{"formula": "NaSb(BO3)2", "sg": "R-3", "xc": "r2SCAN meta-GGA", "mass density [g/cm^3]": 4.07, "formation energy ΔEcp relative to the most competing phases [meV per atom]": -26}
{"formula": "K2ZnOS", "sg": "Fmmm", "xc": "r2SCAN meta-GGA", "mass density [g/cm^3]": 2.56, "cohesive energy Ec [eV per atom]": 3.08}
{"formula": "Li3PO2S2", "sg": "Pca21", "xc": "r2SCAN meta-GGA", "mass density [g/cm^3]": 2.20, "formation energy ΔEcp relative to the most competing phases [meV per atom]": 16, "cohesive energy Ec [eV per atom]": 4.28}
{"formula": "La6BiO6(SeO3)2(OH)Se2", "sg": "P1", "xc": "r2SCAN meta-GGA", "mass density [g/cm^3]": 5.95, "cohesive energy Ec [eV per atom]": 5.57}
{"formula": "LiSrN", "sg": "P42/mmc", "xc": "r²SCAN+rVV10", "mass density [g/cm^3]": 3.36, "formation energy ΔEcp relative to the most competing phases [meV per atom]": -17, "cohesive energy Ec [eV per atom]": 3.42}
{"formula": "MoO3", "sg": "P21/c", "xc": "r²SCAN+D4", "mass density [g/cm^3]": 4.65, "expt.": "MoO3 (Pnma): density = 4.696 g/cm³ (299 K)"}
{"formula": "disodium diselenide", "sg": "P63/mmc", "xc": "r²SCAN+rVV10", "mass density [g/cm^3]": 3.43, "formation energy ΔEcp relative to the most competing phases [meV per atom]": -12, "cohesive energy Ec [eV per atom]": 2.90, "expt.": "density = 3.35 g/cm³ (Li2O2 type)"}
{"formula": "LiCuO2", "sg": "P21/c", "xc": "r²SCAN+rVV10", "mass density [g/cm^3]": 4.88, "formation energy ΔEcp relative to the most competing phases [meV per atom]": -69, "cohesive energy Ec [eV per atom]": 4.18}
{"formula": "Li3Br3(ClO2)2", "sg": "P2", "xc": "r²SCAN+rVV10", "mass density [g/cm^3]": 2.55, "formation energy ΔEcp relative to the most competing phases [meV per atom]": 232, "cohesive energy Ec [eV per atom]": 2.73}
{"formula": "NiAs-type manganese(II) selenide", "sg": "P63/mmc", "xc": "r2SCAN meta-GGA", "mass density [g/cm^3]": 5.63, "formation energy ΔEcp relative to the most competing phases [meV per atom]": 14, "cohesive energy Ec [eV per atom]": 3.80, "expt.": "MnSe (Fm-3m): cohesive energy = 3.52 eV per atom (heats of formation); MnSe (cubic, Fm-3m): density = 5.59 g/cm³ (288 K)"}
{"formula": "W2BeB", "sg": "Amm2", "xc": "r2SCAN meta-GGA", "mass density [g/cm^3]": 14.90, "formation energy ΔEcp relative to the most competing phases [meV per atom]": -52, "cohesive energy Ec [eV per atom]": 6.86, "density of states at the Fermi level [per eV per atom]": 0.37}
{"formula": "TlAuBr4", "sg": "I4/mcm", "xc": "r²SCAN+rVV10", "mass density [g/cm^3]": 6.11, "formation energy ΔEcp relative to the most competing phases [meV per atom]": 38, "cohesive energy Ec [eV per atom]": 2.46}
{"formula": "RaBe2Cl6", "sg": "P1", "xc": "r²SCAN+rVV10", "mass density [g/cm^3]": 3.66, "formation energy ΔEcp relative to the most competing phases [meV per atom]": 10, "cohesive energy Ec [eV per atom]": 4.05}
{"formula": "Hf2NBr2", "sg": "P-3m1", "xc": "r²SCAN+rVV10", "mass density [g/cm^3]": 9.28, "formation energy ΔEcp relative to the most competing phases [meV per atom]": 92, "cohesive energy Ec [eV per atom]": 5.76, "density of states at the Fermi level [per eV per atom]": 0.25}
{"formula": "YbGaAl", "sg": "P63mc", "xc": "BEEF-vdW", "mass density [g/cm^3]": 7.04, "density of states at the Fermi level [per eV per atom]": 0.43}
{"formula": "TiRuP2", "sg": "P-6m2", "xc": "r2SCAN meta-GGA", "mass density [g/cm^3]": 5.97, "cohesive energy Ec [eV per atom]": 5.16, "density of states at the Fermi level [per eV per atom]": 0.715}